Relaxed structures from a DFT study of S on W's site at the 1/2⟨111⟩ 71° mixed dislocation in W (Im-3m)

They can include metastable forms and reference structures, such as a clean host or a free molecule. Learned potentials proposed many of the starting structures, and made any amorphous part.

The defect in the dipole's cell (SW608), relaxed in PBEsol with the first 423 atoms held:
609
Lattice="37.532 0 -0.4553 1.2473 31.2353 0.4388 0 0 8.1959" pbc="T T T"
W 36.922 8.81 -0.157
W 36.726 13.341 -0.213
W 25.342 1.913 -0.13
W 33.29 2.059 -0.055
W 29.279 4.149 -0.1
W 21.42 4.219 -0.142
W 37.208 4.397 -0.07
W 25.363 6.362 -0.116
W 33.159 6.452 -0.11
W 17.566 6.561 -0.118
W 29.231 8.595 -0.12
W 21.526 8.669 -0.101
W 17.797 11.057 -0.054
W 37.399 0.061 0.01
W 13.908 8.953 -0.039
W 6.756 9.249 0.12
W 10.371 11.446 0.058
W 6.653 13.708 0.131
W 2.994 11.273 0.212
W 22.564 31.059 0.244
W 3.523 6.744 0.343
W 30.574 30.956 0.372
W 3.838 2.419 0.469
W 34.691 28.949 0.456
W 7.911 0.322 0.568
W 7.907 4.784 0.565
W 15.943 0.062 0.672
W 20.04 2.066 0.737
W 11.978 2.424 0.666
W 35.546 11.012 0.735
W 27.98 1.911 0.811
W 24.043 4.155 0.781
W 31.907 4.207 0.823
W 16.131 4.413 0.751
W 27.957 6.356 0.797
W 20.171 6.474 0.792
W 35.771 6.537 0.798
W 12.288 6.76 0.789
W 24.091 8.611 0.802
W 31.803 8.641 0.783
W 16.423 8.842 0.838
W 20.313 10.959 0.836
W 35.968 2.169 0.872
W 12.826 11.303 0.92
W 16.62 13.393 0.892
W 16.709 17.959 0.935
W 9.076 9.259 1.008
W 9.16 13.718 0.997
W 12.926 15.843 0.955
W 9.161 18.182 1.005
W 5.337 20.39 1.029
W 12.977 20.359 0.983
W 1.452 22.523 1.033
W 16.852 22.491 0.982
W 9.16 22.655 1.008
W 13.052 24.835 1.013
W 5.264 24.85 1.003
W 1.271 26.945 0.972
W 17.036 26.93 1.043
W 9.16 27.111 1.008
W 5.193 29.272 0.968
W 13.122 29.267 1.047
W 5.451 11.428 1.072
W 1.678 13.475 1.123
W 5.385 15.907 1.051
W 1.591 18.018 1.079
W 21.138 28.942 1.104
W 1.912 8.925 1.174
W 25.244 30.956 1.188
W 2.36 4.516 1.311
W 6.277 6.861 1.318
W 33.258 31.059 1.315
W 2.561 0.18 1.399
W 6.558 2.53 1.437
W 37.383 29.07 1.386
W 10.575 0.283 1.526
W 37.581 24.701 1.46
W 14.682 2.297 1.61
W 10.719 4.663 1.593
W 37.92 15.684 1.569
W 22.698 1.971 1.667
W 30.627 1.967 1.747
W 26.66 4.128 1.707
W 18.784 4.309 1.671
W 34.549 4.293 1.742
W 22.768 6.404 1.702
W 30.556 6.389 1.712
W 14.949 6.658 1.708
W 26.66 8.584 1.707
W 18.968 8.748 1.732
W 34.368 8.715 1.682
W 11.452 9.096 1.848
W 15.3 11.17 1.795
W 15.421 15.735 1.838
W 7.911 11.514 1.931
W 11.654 13.638 1.864
W 7.902 15.95 1.929
W 11.69 18.141 1.892
W 15.507 20.279 1.878
W 7.886 20.421 1.924
W 4.017 22.598 1.932
W 11.729 22.629 1.912
W 15.649 24.765 1.923
W 7.863 24.883 1.917
W 3.912 27.032 1.891
W 11.777 27.084 1.933
W 7.839 29.327 1.903
W 4.376 9.074 2.019
W 4.16 13.613 1.998
W 4.102 18.114 1.963
W 15.78 29.173 1.978
W 19.877 31.177 2.043
W 0.517 11.131 2.072
W 27.909 30.916 2.146
W 0.861 6.637 2.158
W 35.952 31.177 2.249
W 5.245 0.282 2.342
W 1.129 2.289 2.257
W 5.096 4.655 2.27
W 36.144 26.841 2.329
W 9.261 2.533 2.429
W 13.256 0.18 2.469
W 17.369 2.176 2.541
W 9.531 6.867 2.54
W 36.726 13.341 2.519
W 25.342 1.913 2.602
W 29.279 4.149 2.632
W 21.42 4.219 2.59
W 13.451 4.529 2.555
W 25.363 6.362 2.616
W 33.159 6.452 2.622
W 17.566 6.561 2.614
W 29.231 8.595 2.612
W 21.526 8.669 2.631
W 36.922 8.81 2.575
W 37.399 0.061 2.742
W 33.29 2.059 2.677
W 37.208 4.397 2.662
W 13.908 8.953 2.693
W 17.797 11.057 2.678
W 14.137 13.515 2.74
W 10.371 11.446 2.79
W 10.42 15.925 2.807
W 14.206 18.062 2.78
W 6.628 18.173 2.849
W 10.435 20.409 2.82
W 6.588 22.644 2.835
W 14.294 22.57 2.815
W 2.66 24.786 2.824
W 10.456 24.877 2.831
W 6.541 27.09 2.815
W 2.529 29.18 2.769
W 10.478 29.326 2.844
W 6.756 9.249 2.852
W 2.994 11.273 2.944
W 6.653 13.708 2.863
W 2.88 15.809 2.904
W 2.798 20.323 2.869
W 14.401 27.02 2.856
W 18.451 29.062 2.905
W 22.564 31.059 2.976
W 3.523 6.744 3.075
W 30.574 30.956 3.104
W 3.838 2.419 3.201
W 34.69 28.949 3.188
W 7.911 0.322 3.3
W 7.907 4.784 3.297
W 15.943 0.062 3.404
W 11.978 2.424 3.398
W 27.98 1.911 3.543
W 20.04 2.066 3.469
W 24.043 4.155 3.513
W 16.131 4.413 3.483
W 27.957 6.356 3.529
W 20.171 6.474 3.524
W 35.771 6.537 3.53
W 12.288 6.76 3.521
W 24.091 8.611 3.534
W 31.803 8.641 3.515
W 35.546 11.012 3.467
W 35.968 2.169 3.604
W 31.907 4.207 3.555
W 16.423 8.842 3.57
W 20.313 10.959 3.568
W 16.62 13.393 3.624
W 9.076 9.259 3.741
W 12.826 11.303 3.652
W 9.16 13.718 3.729
W 12.926 15.843 3.687
W 16.709 17.959 3.667
W 9.161 18.182 3.737
W 12.977 20.359 3.715
W 16.852 22.491 3.714
W 9.16 22.655 3.74
W 13.052 24.835 3.745
W 5.264 24.85 3.735
W 1.271 26.945 3.704
W 9.16 27.111 3.74
W 5.193 29.272 3.7
W 5.451 11.428 3.804
W 5.385 15.907 3.783
W 1.591 18.018 3.811
W 5.337 20.39 3.761
W 1.452 22.523 3.765
W 17.036 26.93 3.775
W 21.138 28.942 3.835
W 13.122 29.267 3.779
W 1.912 8.925 3.906
W 1.678 13.475 3.855
W 25.244 30.956 3.92
W 2.36 4.516 4.043
W 6.277 6.861 4.05
W 33.258 31.059 4.047
W 2.561 0.18 4.131
W 37.383 29.07 4.118
W 6.558 2.53 4.169
W 37.581 24.701 4.192
W 10.576 0.283 4.258
W 14.682 2.297 4.342
W 10.719 4.663 4.325
W 37.92 15.684 4.301
W 22.698 1.971 4.399
W 26.66 4.128 4.439
W 18.784 4.309 4.403
W 22.768 6.404 4.434
W 30.556 6.389 4.444
W 14.949 6.658 4.44
W 26.66 8.584 4.439
W 34.368 8.715 4.414
W 30.627 1.967 4.479
W 34.549 4.293 4.474
W 18.968 8.748 4.464
W 15.3 11.17 4.526
W 11.452 9.096 4.58
W 11.655 13.638 4.596
W 15.421 15.735 4.57
W 11.69 18.141 4.624
W 15.507 20.279 4.61
W 11.729 22.629 4.644
W 7.863 24.883 4.649
W 3.912 27.032 4.623
W 7.839 29.327 4.635
W 7.911 11.514 4.663
W 4.16 13.613 4.73
W 7.902 15.95 4.661
W 4.102 18.114 4.695
W 7.886 20.421 4.656
W 4.017 22.598 4.664
W 15.649 24.765 4.655
W 11.777 27.084 4.665
W 15.78 29.173 4.71
W 4.376 9.074 4.751
W 0.517 11.131 4.804
W 19.877 31.177 4.775
W 0.861 6.637 4.89
W 27.908 30.916 4.878
W 1.129 2.289 4.989
W 5.096 4.655 5.002
W 35.952 31.177 4.981
W 5.245 0.282 5.074
W 36.144 26.841 5.061
W 13.256 0.18 5.201
W 9.261 2.533 5.161
W 25.342 1.913 5.334
W 17.369 2.176 5.273
W 21.42 4.219 5.322
W 13.451 4.529 5.287
W 25.363 6.362 5.348
W 17.566 6.561 5.346
W 9.53 6.866 5.272
W 29.231 8.595 5.344
W 36.922 8.81 5.307
W 36.726 13.341 5.251
W 33.29 2.059 5.409
W 29.279 4.149 5.364
W 37.207 4.397 5.394
W 33.159 6.452 5.354
W 21.526 8.669 5.363
W 13.908 8.953 5.425
W 17.797 11.057 5.41
W 37.399 0.061 5.474
W 10.371 11.446 5.522
W 14.137 13.515 5.472
W 10.42 15.925 5.539
W 14.206 18.062 5.511
W 14.294 22.57 5.547
W 6.541 27.09 5.547
W 2.529 29.18 5.501
W 6.756 9.249 5.584
W 6.653 13.708 5.595
W 2.88 15.809 5.636
W 6.628 18.173 5.581
W 2.798 20.323 5.601
W 10.435 20.409 5.552
W 6.588 22.644 5.567
W 2.66 24.786 5.556
W 10.456 24.877 5.563
W 14.401 27.02 5.588
W 18.451 29.062 5.637
W 10.478 29.326 5.576
W 2.994 11.273 5.676
W 22.564 31.059 5.708
W 3.523 6.744 5.807
W 30.574 30.956 5.836
W 3.838 2.419 5.933
W 34.69 28.949 5.92
W 7.911 0.322 6.032
W 7.907 4.784 6.029
W 15.943 0.062 6.136
W 11.978 2.424 6.13
W 20.04 2.066 6.201
W 24.043 4.155 6.245
W 16.131 4.413 6.215
W 31.803 8.641 6.246
W 35.546 11.012 6.199
W 27.98 1.911 6.275
W 35.968 2.169 6.336
W 31.907 4.207 6.287
W 27.957 6.356 6.261
W 20.171 6.474 6.256
W 35.771 6.537 6.262
W 12.288 6.76 6.253
W 24.091 8.611 6.266
W 16.423 8.842 6.302
W 20.313 10.959 6.3
W 12.826 11.303 6.384
W 16.62 13.393 6.356
W 12.926 15.843 6.419
W 16.709 17.959 6.399
W 12.977 20.359 6.447
W 16.852 22.491 6.446
W 1.271 26.945 6.436
W 5.193 29.272 6.432
W 9.076 9.26 6.472
W 5.451 11.428 6.536
W 9.16 13.718 6.46
W 5.385 15.907 6.515
W 1.591 18.018 6.543
W 9.161 18.182 6.469
W 5.337 20.39 6.493
W 1.452 22.523 6.497
W 9.16 22.655 6.472
W 13.052 24.835 6.477
W 5.264 24.85 6.467
W 17.036 26.93 6.507
W 9.16 27.111 6.472
W 13.122 29.267 6.511
W 1.912 8.925 6.638
W 1.678 13.475 6.587
W 21.138 28.942 6.567
W 25.244 30.956 6.652
W 2.36 4.516 6.775
W 6.277 6.861 6.782
W 33.258 31.059 6.779
W 2.561 0.18 6.863
W 6.558 2.53 6.901
W 37.581 24.701 6.924
W 37.383 29.07 6.85
W 10.575 0.283 6.99
W 37.92 15.684 7.033
W 22.698 1.971 7.132
W 14.682 2.297 7.074
W 18.784 4.309 7.135
W 10.719 4.663 7.057
W 34.368 8.715 7.146
W 30.627 1.967 7.211
W 26.66 4.128 7.171
W 34.549 4.293 7.206
W 22.768 6.404 7.166
W 30.556 6.389 7.176
W 14.949 6.658 7.172
W 26.66 8.584 7.171
W 18.968 8.748 7.196
W 11.452 9.096 7.312
W 15.3 11.17 7.259
W 11.654 13.638 7.328
W 15.421 15.735 7.302
W 15.507 20.279 7.342
W 7.911 11.514 7.395
W 7.902 15.95 7.393
W 4.102 18.114 7.427
W 11.69 18.141 7.356
W 7.886 20.421 7.388
W 4.017 22.598 7.396
W 11.729 22.629 7.376
W 15.649 24.765 7.387
W 7.863 24.883 7.381
W 3.912 27.032 7.355
W 11.777 27.084 7.397
W 15.78 29.173 7.442
W 7.839 29.327 7.367
W 4.376 9.074 7.483
W 0.517 11.131 7.536
W 4.16 13.613 7.462
W 19.877 31.177 7.507
W 0.861 6.637 7.622
W 27.909 30.916 7.61
W 1.129 2.289 7.721
W 5.096 4.655 7.734
W 35.952 31.177 7.713
W 5.245 0.282 7.806
W 36.144 26.841 7.793
W 13.256 0.18 7.933
W 9.261 2.532 7.893
W 17.369 2.176 8.005
W 13.451 4.529 8.019
W 9.531 6.866 8.004
W 14.137 13.515 8.204
W 14.206 18.062 8.244
W 2.529 29.18 8.234
W 10.42 15.925 8.271
W 6.628 18.173 8.313
W 2.798 20.323 8.333
W 10.435 20.409 8.284
W 6.588 22.644 8.299
W 14.294 22.57 8.279
W 2.66 24.786 8.288
W 10.456 24.877 8.295
W 14.401 27.02 8.32
W 6.541 27.09 8.279
W 10.478 29.326 8.308
W 2.88 15.809 8.368
W 18.451 29.062 8.369
W 33.022 10.916 -0.154
W 25.385 10.83 -0.105
W 29.19 13.068 -0.134
W 21.615 13.179 -0.064
W 26.286 24.378 0.202
W 22.371 26.708 0.161
W 26.559 28.706 0.286
W 30.724 26.583 0.439
W 35.296 20.107 0.643
W 34.957 24.599 0.555
W 31.716 13.128 0.746
W 35.43 15.556 0.688
W 31.637 17.636 0.711
W 31.427 22.154 0.697
W 27.934 10.819 0.79
W 24.132 13.101 0.827
W 27.919 15.293 0.786
S 27.914 19.974 0.764
W 20.404 15.507 0.878
W 24.19 17.61 0.856
W 20.53 20.07 0.919
W 24.391 22.133 0.865
W 20.875 24.578 1.007
W 25.102 26.576 1.126
W 29.262 28.708 1.276
W 29.546 24.385 1.367
W 33.458 26.72 1.401
W 37.803 20.226 1.523
W 33.897 22.309 1.538
W 34.229 13.222 1.634
W 34.128 17.765 1.586
W 30.28 19.807 1.606
W 30.483 10.849 1.684
W 22.843 10.88 1.73
W 26.661 13.059 1.709
W 30.436 15.325 1.664
W 26.676 17.528 1.72
W 26.755 21.946 1.7
W 19.113 13.281 1.78
W 22.901 15.401 1.76
W 19.205 17.848 1.823
W 23.003 19.935 1.798
W 19.402 22.395 1.876
W 23.537 24.473 1.925
W 19.691 26.825 1.964
W 23.841 28.816 2.049
W 27.915 26.453 2.149
W 31.982 28.82 2.244
W 36.426 22.427 2.415
W 32.296 24.492 2.368
W 32.938 15.431 2.539
W 36.622 17.898 2.47
W 32.792 19.962 2.488
W 25.385 10.83 2.626
W 33.022 10.918 2.577
W 29.192 13.064 2.597
W 25.411 15.329 2.636
W 29.166 17.505 2.593
W 29.056 22.045 2.632
W 21.615 13.18 2.667
W 17.912 15.621 2.723
W 21.689 17.725 2.708
W 25.433 19.776 2.693
W 18.027 20.183 2.769
W 21.918 22.284 2.755
W 18.256 24.677 2.832
W 26.305 24.364 2.909
W 22.373 26.708 2.893
W 26.559 28.705 3.018
W 30.722 26.583 3.173
W 34.956 24.6 3.287
W 35.43 15.556 3.42
W 31.655 17.629 3.442
W 35.291 20.107 3.369
W 31.441 22.162 3.428
W 27.934 10.819 3.522
W 31.717 13.126 3.482
W 27.919 15.28 3.521
W 27.904 19.725 3.504
W 24.131 13.099 3.555
W 20.403 15.506 3.61
W 24.165 17.597 3.594
W 24.377 22.146 3.596
W 20.531 20.069 3.654
W 20.876 24.579 3.739
W 25.102 26.577 3.854
W 29.261 28.708 4.009
W 29.553 24.377 4.121
W 33.46 26.721 4.133
W 34.137 17.767 4.317
W 30.354 19.814 4.342
W 37.8 20.226 4.254
W 33.903 22.308 4.27
W 30.482 10.848 4.417
W 26.656 13.058 4.44
W 34.23 13.222 4.366
W 30.43 15.337 4.393
W 26.665 17.523 4.443
W 26.748 21.97 4.424
W 22.844 10.882 4.462
W 19.112 13.281 4.511
W 22.902 15.397 4.493
W 23.011 19.935 4.535
W 19.204 17.848 4.555
W 19.401 22.395 4.609
W 23.539 24.476 4.659
W 19.691 26.825 4.695
W 23.843 28.813 4.781
W 27.912 26.45 4.881
W 31.98 28.818 4.977
W 36.428 22.427 5.147
W 32.291 24.492 5.101
W 36.624 17.899 5.203
W 32.812 19.964 5.225
W 33.022 10.917 5.31
W 29.195 13.067 5.331
W 32.934 15.431 5.272
W 29.163 17.533 5.322
W 29.064 21.982 5.338
W 25.386 10.83 5.359
W 21.614 13.179 5.4
W 25.406 15.319 5.374
W 21.69 17.729 5.443
W 25.466 19.796 5.42
W 17.912 15.621 5.456
W 18.03 20.182 5.502
W 21.919 22.28 5.487
W 26.278 24.37 5.643
W 18.257 24.677 5.564
W 22.369 26.708 5.625
W 26.559 28.706 5.749
W 30.723 26.584 5.907
W 34.956 24.601 6.019
W 35.295 20.107 6.104
W 31.718 13.126 6.214
W 27.918 15.28 6.246
W 35.43 15.555 6.151
W 31.662 17.622 6.169
W 31.439 22.167 6.161
W 27.934 10.819 6.253
W 24.131 13.1 6.288
W 20.403 15.507 6.341
W 24.171 17.603 6.32
W 27.916 19.726 6.26
W 24.375 22.141 6.329
W 20.534 20.069 6.389
W 20.875 24.578 6.471
W 25.103 26.575 6.588
W 29.261 28.708 6.74
W 29.525 24.372 6.854
W 33.457 26.721 6.866
W 37.803 20.226 6.987
W 33.904 22.312 7.002
W 30.483 10.848 7.149
W 34.229 13.223 7.098
W 30.425 15.347 7.13
W 34.138 17.763 7.053
W 30.39 19.794 7.068
W 26.756 22.037 7.131
W 22.844 10.882 7.195
W 26.659 13.055 7.174
W 19.112 13.281 7.244
W 22.897 15.397 7.226
W 26.661 17.493 7.172
W 19.206 17.848 7.288
W 23.03 19.933 7.273
W 19.403 22.395 7.342
W 23.533 24.476 7.392
W 19.69 26.825 7.428
W 23.841 28.815 7.513
W 27.909 26.454 7.613
W 31.983 28.821 7.709
W 32.293 24.489 7.834
W 36.624 17.898 7.936
W 36.427 22.427 7.88
W 32.934 15.435 8.005
W 29.149 17.539 8.045
W 32.82 19.964 7.963
W 25.4 15.307 8.103
W 29.059 21.96 8.062
W 17.912 15.621 8.187
W 21.699 17.727 8.175
W 25.54 19.789 8.155
W 18.027 20.182 8.233
W 21.926 22.282 8.219
W 18.256 24.676 8.295
